Simulation summary

Co2TaAl (P4/mmm), on the lattice of Ti2TaAl / PBEsol / bulk modulus 49 GPa
Bi3AsTe6 (#160) / HSE06 / computed E_gap 0.6 eV
SmNiRuGe2 (#119), at a pressure of 4.5 GPa / MVS / magnetization M 1.2 μB per atom
Mn6FeAlO2 (#225) / PET-OMat-S (machine-learned potential) / longitudinal sound speed in the polycrystalline material 5.071 km s⁻¹ / aggregate shear-wave velocity VS 2.670 km s⁻¹ / θD from elastic constants 350.8 K